Calculated properties

## P diffusion along the Σ5 (310)[001] symmetric tilt grain boundary in fcc Rh
RPBE results
remark: the same calculation in r2SCAN missed its lab check
E_seg relative to the most stable bulk Rh site (negative = bound): -1.74 eV